According to DFT (r2SCAN), tetragonal Rb₃ZnH₅ [No. 140] has a shear modulus of 10.7 GPa, a Young's modulus of 26.2 GPa, a Poisson ratio of 0.22, a density of 3.05 g/cm³, a hydrostatic bulk modulus of 15.6 GPa and a universal anisotropy index of 0.18. At the DFT (r2SCAN) level, tetragonal Y₂Cu₃Zn₄Al [No. 115] shows an interband ε2 (0.5 eV) of 107, an interband ε2 (0.75 eV) of 50, an interband ε2 (1 eV) of 29, an interband ε2 (1.25 eV) of 20, an interband ε2 (1.5 eV) of 11 and an interband ε2 (2 eV) of 7.0. According to DFT (r2SCAN), rhombohedral Hf₃Ni₈Cu [No. 160] has an absorption of a small sphere in water (400 to 700 nm) of 14 μm²/μm³ and an absorption of a small sphere in water (700 to 1350 nm) of 3.2 μm²/μm³. According to r2SCAN+U, hexagonal copper(I) ferrite has an electrons per atom (filled shells, Cu 3d) of 9.6, a band centre from the valence band top (filled shells, Cu 3d) of -1.52 eV, an electrons per atom (filled shells, Fe 3d) of 5.7, a band centre from the valence band top (filled shells, Fe 3d) of -6.88 eV, an electrons per atom (filled shells, O 2p) of 5.2 and a band centre from the valence band top (filled shells, O 2p) of -4.54 eV. According to DFT (r2SCAN), HfZrNiRh [F-43m] has an absorption of a small sphere in water (400 to 700 nm) of 19 μm²/μm³ and an absorption of a small sphere in water (700 to 1350 nm) of 6.0 μm²/μm³. At the DFT (r2SCAN) level, ZrPt [Pnma] shows a states at the Fermi level per eV per atom of its element (Zr 4d) of 0.86 and a states at the Fermi level per eV per atom of its element (Pt 5d) of 0.13. At the DFT (r2SCAN) level, rhombohedral Ru₃Se₈ [No. 148] shows a field gradient Vzz (Ru) of 4.86 ×10²¹ V/m², a field gradient's asymmetry (Ru) of 0.31, a quadrupole coupling size (Ru) of 54.0 MHz and a highest NQR line (Ru) of 15.9 MHz. According to DFT (r2SCAN), trigonal Ba₃Zn₂In₂Sn₄ [No. 164] has a mean Bader charge (Ba) of 1.28 e, a mean Bader charge (Zn) of -0.20 e, a mean Bader charge (In) of 0.16 e and a mean Bader charge (Sn) of -0.94 e.